DFT results

## a-In–Ga–Zn–O with cation ratio In:Ga:Zn = 3:1:1, O atom (bonded to 3 In and 1 Ga at 1.89 to 2.35 Å), sample 7, generated by quenching, no defect introduced
DFT (r2SCAN) results
remark: such values missed their lab check; a learned potential made the glass
quadrupole coupling C_Q of ¹⁷O: -1.97 MHz
field-gradient asymmetry η: 0.55

## amorphous In-Zn oxide (In:Zn = 5:1), 102 O atoms, defect-free, quenched sample 4
DFT (r2SCAN) results
remark: such values missed their lab check; a learned potential made the glass
mean size of the quadrupole coupling C_Q of ¹⁷O (over all): 3.02 MHz
mean size of the quadrupole coupling C_Q of ¹⁷O (over the 26 bonded to 3 metals): 4.49 MHz
mean size of the quadrupole coupling C_Q of ¹⁷O (over the 74 bonded to 4 metals): 2.51 MHz

## the aqueous equilibrium [Pt(C2H4NO2)(H2O)2]⁺ + C2H4NO2⁻ ⇌ [Pt(C2H4NO2)2] + 2 H2O, ligand, in any protonation state: glycinate
LC-ωPBE-D3(BJ)/SMD//B3LYP-D4 with no outer waters results
remark: the same calculation in ωB97M-V/SMD missed its lab check; the method's mean absolute error on like measurements is 10.4 log units
log10 of the binding constant at 25 °C: 25.7

## gas-phase reaction MoOCl4 + Si(OH)(OSiH3)3 → MoO(OH)Cl3 + SiCl(OSiH3)3, second reactant: a molecular model of a lone silanol; surface modeled: silica
ωB97X-D3(BJ) results
reaction entropy at 298 K and 1 bar: 8.8 J/(mol K)